compound & space group & method & result \\
\hline
Sn$_2$NiY & No. 62 & DFT (r2SCAN) & Sn 5p orbital occupancy per atom 2.8; occupied Sn 5p band center relative to the Fermi level -2.90 eV \\
Cu$_2$SrBS$_4$ & No. 121 & DFT (r2SCAN) & Cu 3d orbital occupancy per atom 9.7; occupied Cu 3d band center relative to the Fermi level -2.28 eV; B 2p orbital occupancy per atom 2.3; S 3p orbital occupancy per atom 4.8; occupied S 3p band center relative to the Fermi level -3.49 eV \\
U$_2$PaRb$_2$Se$_6$ & No. 12 & r²SCAN+rVV10 & U 5f orbital occupancy per atom 3.1; uranium 5f band centre (filled states only, valence band top at zero) -0.44 eV; Se 4p orbital occupancy per atom 4.6; selenium 4p band centre (filled states only, valence band top at zero) -3.22 eV \\
NbPS & No. 71 & DFT (r2SCAN) & Nb 4d orbital occupancy per atom 4.1; P 3p orbital occupancy per atom 3.5; occupied P 3p band center relative to the Fermi level -4.74 eV; S 3p orbital occupancy per atom 4.5; occupied S 3p band center relative to the Fermi level -4.36 eV \\
IrNi$_2$Ba & No. 166 & DFT (r2SCAN) & Ba 5p orbital occupancy per atom 6.0; occupied Ba 5p band center relative to the Fermi level -13.59 eV; Ni 3d orbital occupancy per atom 8.8; occupied Ni 3d band center relative to the Fermi level -1.96 eV; Ir 5d orbital occupancy per atom 8.2; occupied Ir 5d band center relative to the Fermi level -2.87 eV \\
SnGa$_5$In$_4$ & No. 129 & DFT (r2SCAN) & Ga 4p orbital occupancy per atom 2.0; occupied Ga 4p band center relative to the Fermi level -3.86 eV; Sn 5s orbital occupancy per atom 1.7; occupied Sn 5s band center relative to the Fermi level -6.28 eV; Sn 5p orbital occupancy per atom 1.9; occupied Sn 5p band center relative to the Fermi level -2.75 eV \\
Y$_2$O$_2$S & No. 71 & DFT (r2SCAN) & Y 4d orbital occupancy per atom 1.3; yttrium 4d band centre (filled states only, valence band top at zero) -2.93 eV; O 2p orbital occupancy per atom 4.9; oxygen 2p band centre (filled states only, valence band top at zero) -2.84 eV; S 3p orbital occupancy per atom 4.9; sulfur 3p band centre (filled states only, valence band top at zero) -1.30 eV \\
In$_5$FeCa & No. 123 & DFT (r2SCAN) & Fe 3d orbital occupancy per atom 6.7; occupied Fe 3d band center relative to the Fermi level -2.68 eV; In 5s orbital occupancy per atom 1.2; occupied In 5s band center relative to the Fermi level -5.45 eV; In 5p orbital occupancy per atom 2.2; occupied In 5p band center relative to the Fermi level -3.00 eV \\
Ag$_3$Cl$_2$F & No. 139 & DFT (r2SCAN) & Ag 4d orbital occupancy per atom 9.9; silver 4d band centre (filled states only, valence band top at zero) -2.12 eV; Cl 3p orbital occupancy per atom 5.6; chlorine 3p band centre (filled states only, valence band top at zero) -3.82 eV; F 2p orbital occupancy per atom 5.7; fluorine 2p band centre (filled states only, valence band top at zero) -3.46 eV \\
RbAlSe$_2$O$_8$ & No. 164 & DFT (r2SCAN) & Rb 4p orbital occupancy per atom 6.0; rubidium 4p band centre (filled states only, valence band top at zero) -7.71 eV; Al 3p orbital occupancy per atom 0.8; aluminum 3p band centre (filled states only, valence band top at zero) -6.14 eV; Se 4p orbital occupancy per atom 1.4; selenium 4p band centre (filled states only, valence band top at zero) -5.62 eV \\
TlSm & No. 123 & DFT (r2SCAN) & Sm 5d orbital occupancy per atom 2.1; occupied Sm 5d band center relative to the Fermi level -1.86 eV; Tl 6s orbital occupancy per atom 1.3; occupied Tl 6s band center relative to the Fermi level -6.83 eV; Tl 6p orbital occupancy per atom 2.1; occupied Tl 6p band center relative to the Fermi level -1.80 eV \\
Fe$_8$Ge$_2$B$_3$ & No. 59 & DFT (r2SCAN) & Fe 3d orbital occupancy per atom 6.8; occupied Fe 3d band center relative to the Fermi level -2.94 eV; Ge 4s orbital occupancy per atom 1.4; occupied Ge 4s band center relative to the Fermi level -10.04 eV; Ge 4p orbital occupancy per atom 3.2; occupied Ge 4p band center relative to the Fermi level -4.60 eV \\
GaAu$_3$Ba$_3$ & No. 12 & DFT (r2SCAN) & Ga 4p orbital occupancy per atom 2.7; occupied Ga 4p band center relative to the Fermi level -2.27 eV \\
Al$_5$Zn$_{12}$La$_2$ & No. 166 & DFT (r2SCAN) & La 5d orbital occupancy per atom 3.1; occupied La 5d band center relative to the Fermi level -2.52 eV; La 4f orbital occupancy per atom 0.2; occupied La 4f band center relative to the Fermi level -1.38 eV; Zn 3d orbital occupancy per atom 9.9; occupied Zn 3d band center relative to the Fermi level -8.00 eV \\
AuSmAs$_2$ & No. 62 & DFT (r2SCAN) & Sm 5d orbital occupancy per atom 2.2; Au 5d orbital occupancy per atom 9.7; occupied Au 5d band center relative to the Fermi level -4.58 eV; As 4s orbital occupancy per atom 1.6; occupied As 4s band center relative to the Fermi level -10.99 eV; As 4p orbital occupancy per atom 3.6 \\
ReHfSi$_2$ & No. 55 & DFT (r2SCAN) & Hf 5d orbital occupancy per atom 3.2; occupied Hf 5d band center relative to the Fermi level -3.25 eV; Re 5d orbital occupancy per atom 6.2; occupied Re 5d band center relative to the Fermi level -3.28 eV; Si 3p orbital occupancy per atom 2.8; occupied Si 3p band center relative to the Fermi level -4.31 eV \\
Zn$_3$CuBa$_3$ & No. 12 & DFT (r2SCAN) & Ba 5p orbital occupancy per atom 6.0; occupied Ba 5p band center relative to the Fermi level -14.27 eV; Cu 3d orbital occupancy per atom 9.9; occupied Cu 3d band center relative to the Fermi level -2.93 eV; Zn 3d orbital occupancy per atom 10; occupied Zn 3d band center relative to the Fermi level -7.36 eV \\
Ga$_4$Pd$_3$MgLa$_2$ & No. 115 & DFT (r2SCAN) & La 5d orbital occupancy per atom 2.1; occupied La 5d band center relative to the Fermi level -2.19 eV; La 4f orbital occupancy per atom 0.2; occupied La 4f band center relative to the Fermi level -1.59 eV; Pd 4d orbital occupancy per atom 9.2; occupied Pd 4d band center relative to the Fermi level -3.32 eV \\
C28H30N4NiO8 & P-1 & r²SCAN+rVV10 & N 2p orbital occupancy per atom 3.7; nitrogen 2p band centre (filled states only, valence band top at zero) -5.63 eV; H 1s orbital occupancy per atom 0.6; hydrogen 1s band centre (filled states only, valence band top at zero) -6.46 eV; Ni 3d orbital occupancy per atom 8.3; nickel 3d band centre (filled states only, valence band top at zero) -1.46 eV \\
BiSnLa$_6$ & No. 123 & DFT (r2SCAN) & La 5d orbital occupancy per atom 2.3; occupied La 5d band center relative to the Fermi level -1.21 eV; La 4f orbital occupancy per atom 0.1; occupied La 4f band center relative to the Fermi level -0.88 eV; Sn 5s orbital occupancy per atom 1.3; occupied Sn 5s band center relative to the Fermi level -7.09 eV \\
GaGd$_2$Ge & No. 38 & DFT (r2SCAN) & Ga 4p orbital occupancy per atom 2.2; occupied Ga 4p band center relative to the Fermi level -2.20 eV; Ge 4s orbital occupancy per atom 1.3; occupied Ge 4s band center relative to the Fermi level -8.64 eV; Ge 4p orbital occupancy per atom 3.0; occupied Ge 4p band center relative to the Fermi level -2.50 eV \\
Pu$_2$CsF$_7$ & No. 65 & r²SCAN+U & Cs 5p orbital occupancy per atom 5.9; cesium 5p band centre (filled states only, valence band top at zero) -8.36 eV; Pu 6d orbital occupancy per atom 0.9; plutonium 6d band centre (filled states only, valence band top at zero) -5.84 eV; Pu 5f orbital occupancy per atom 5.2; plutonium 5f band centre (filled states only, valence band top at zero) -0.37 eV \\
AuAsP2O8 & C2/m & DFT (r2SCAN) & Au 5d orbital occupancy per atom 9.6; gold 5d band centre (filled states only, valence band top at zero) -0.78 eV; As 4s orbital occupancy per atom 0.6; arsenic 4s band centre (filled states only, valence band top at zero) -13.43 eV; As 4p orbital occupancy per atom 1.2; arsenic 4p band centre (filled states only, valence band top at zero) -9.58 eV \\
Y2TaMnSi2 & P-4m2 & DFT (r2SCAN) & Si 3p orbital occupancy per atom 3.2; occupied Si 3p band center relative to the Fermi level -2.72 eV \\